Mg14ZnGa [P-6m2], neutral Mg vacancy (next to 12 Mg), 48-atom cell, from the pure elements
functional: PET-OMAD-S (machine-learned potential)
defect formation energy: 0.8 eV

WPd12Sn3 [P4/mmm], neutral Pd vacancy (site 5 of 5), 32-atom cell, from the pure elements
functional: PBEsol
defect formation energy: 1.2 eV

LaScPd6 [P4/mmm], neutral Sc vacancy, 32-atom cell, from the pure elements
functional: r²SCAN+SOC
defect formation energy: 5.1 eV

Bi4Sb2SeTe8, neutral Bi vacancy (VBi) (next to 2 Se and 4 Te) in a sheet, 30-atom cell, from the pure elements
functional: PET-OMat-S (machine-learned potential)
remark: doubtful: the cell, or its vacuum, may be too small for this result
defect formation energy: 1.5 eV